Simulation summary

| crystal | symmetry | functional | result | experiment |
|---|---|---|---|---|
| C$_{22}$H$_{30}$NiS$_4$ | P$\bar{1}$, no. 2 | r²SCAN+rVV10 shifted to the HSE06 gap | refractive index at long wavelengths 1.79; electronic permittivity 3.20; refractive index at 589 nm 1.83; birefringence at long wavelengths 0.148; birefringence at 589 nm 0.162; Abbe number 26 | - |
| Na6PbI8 | Fm-3m | r²SCAN+rVV10 shifted to the HSE06 gap | refractive index at long wavelengths 1.99; electronic permittivity 3.95; refractive index at 589 nm 2.07; Abbe number 17; onset of direct absorption at 1 per μm 4.16 eV; calculated onset above band gap 0.22 eV | - |
| BeTe | P$\bar{3}$m1, no. 164 | r²SCAN shifted to the HSE06 gap+SOC | refractive index at long wavelengths 2.58; electronic permittivity 6.66; refractive index at 589 nm 2.73; birefringence at long wavelengths 0.047; birefringence at 589 nm 0.062; onset of direct absorption at 1 per μm 3.76 eV | BeTe (F-43m): refractive index 2.65 (at 589 nm); BeTe (zinc blende, F-43m): electronic permittivity 7 (298 K, infrared reflection) |
| C$_3$H$_{10}$N$_2$TeZn | Pbcm, no. 57 | r²SCAN+rVV10 shifted to the HSE06 gap | refractive index at long wavelengths 1.88; electronic permittivity 3.54; refractive index at 589 nm 1.94; birefringence at long wavelengths 0.114; birefringence at 589 nm 0.130; Abbe number 21 | - |